formula  space group  method  result
Hf12Re3Os6Ag5  Cmmm  r2SCAN meta-GGA  average volume per atom 18 A^3/atom
Y2GaHf3N3  No. 12  r2SCAN meta-GGA  total magnetic moment per atom 0.0 μB/atom